{"compound": "K₂HgSiS₄", "space_group": "I4̄2m", "method": "r²SCAN", "electron effective mass [mₑ]": 0.27}
{"compound": "Be₃Cd₃Se₂Te₄", "space_group": "P3m1", "method": "r²SCAN", "electron effective mass [mₑ]": 0.18}
{"compound": "BaSrHf2O6", "space_group": "Imm2", "method": "LDA", "electron effective mass [mₑ]": 0.58}
{"compound": "SrMoSe₄", "space_group": "I4₁/a", "method": "PBEsol", "remark": "doubtful: the gap is so narrow that the bands may be inverted", "electron effective mass [mₑ]": 0.75}
{"compound": "Zn₂TiPbO₆", "space_group": "R3", "method": "r2SCAN+rVV10", "electron effective mass [mₑ]": 0.44}
{"compound": "MgSc₂SiO₆", "space_group": "R3", "method": "PBEsol", "electron effective mass [mₑ]": 2.14}
{"compound": "PbHg₃ZnTe₅", "space_group": "R3m", "method": "HSE06", "electron effective mass [mₑ]": 0.12}
{"compound": "Ba₂LuO₃Cl", "space_group": "P4/nmm", "method": "r2SCAN+rVV10", "electron effective mass [mₑ]": 0.62}
{"compound": "In2Ga3Sb5", "space_group": "Imm2", "method": "mTASK", "electron effective mass [mₑ]": 0.02}
{"compound": "KRbAgRhF6", "space_group": "F-43m", "method": "PBEsol", "electron effective mass [mₑ]": 0.91}
{"compound": "Sr4SbBiO", "space_group": "I4mm", "method": "r²SCAN", "electron effective mass [mₑ]": 0.24}
{"compound": "OsAs₄", "space_group": "C222₁", "method": "LDA", "remark": "doubtful: the gap is so narrow that the bands may be inverted", "electron effective mass [mₑ]": 0.53}
{"compound": "HfSn₂C₃", "space_group": "P3m1", "method": "WC", "electron effective mass [mₑ]": 0.57}
{"compound": "Ca₆S₅Se", "space_group": "C2/m", "method": "BEEF-vdW", "remark": "doubtful", "electron effective mass [mₑ]": 0.45}
{"compound": "Sr₅Sb₂OTe", "space_group": "P4/mmm", "method": "HSE06", "electron effective mass [mₑ]": 0.25}
{"compound": "Cu₂ZnI₄", "space_group": "P4̄2m", "method": "LDA (VWN)", "electron effective mass [mₑ]": 0.20}
{"compound": "AgAuAlGaSe₄", "space_group": "I4̄", "method": "HISS+SOC", "electron effective mass [mₑ]": 0.13}
{"compound": "YScAs₂O₈", "space_group": "I4̄m2", "method": "LDA", "electron effective mass [mₑ]": 0.53}
{"compound": "TiMnRhSn", "space_group": "F4̄3m", "method": "HISS", "electron effective mass [mₑ]": 1.95}
{"compound": "bismuth antimonate", "space_group": "Cm", "method": "r²SCAN", "electron effective mass [mₑ]": 1.27}
{"compound": "Sr₂NaO₂Br", "space_group": "R3̄m", "method": "r²SCAN", "electron effective mass [mₑ]": 0.60}
{"compound": "TiIrZnAl", "space_group": "F4̄3m", "method": "r²SCAN", "electron effective mass [mₑ]": 1.28}
{"compound": "Zr₂PtNiGe₂", "space_group": "P4̄m2", "method": "r²SCAN", "electron effective mass [mₑ]": 0.76}
{"compound": "IBr3Cl4", "space_group": "Pm", "method": "r2SCAN+D3(BJ)", "remark": "doubtful", "electron effective mass [mₑ]": 2.13}